Simulation summary

According to PBEsol (partly with r2SCAN force constants) + T-matrix and Boltzmann transport, an Y_Si center in 4H-SiC (4H, Si(k) site, q = -1, defect concentration 1×10²⁰ cm⁻³, free-carrier scattering neglected, directionally averaged) (remark: the same calculation in r2SCAN missed its lab check on dopants that give free carriers; the defect's scattering is probably a little low; from a small supercell, whose images affect the defect strongly) has a 200 K lattice thermal conductivity of 221 W m⁻¹ K⁻¹, a 400 K lattice thermal conductivity of 115 W m⁻¹ K⁻¹ and a 600 K lattice thermal conductivity of 81.2 W m⁻¹ K⁻¹.